DFT results

compound & system & functional & remark & ΔE$_a$ vs Cu self-diffusion, vacancy hop (barrier difference − binding) [eV] \\
\hline
substitutional phosphorus on an copper site in a-Cu$_{50}$Zr$_{50}$ & arithmetic mean over sites & RPBE on r²SCAN geometries & the same calculation in r2SCAN missed its lab check; a learned potential made the glass; only 1 site gave a value; sites were chosen for an easy hop of the host's atom & 0.37 \\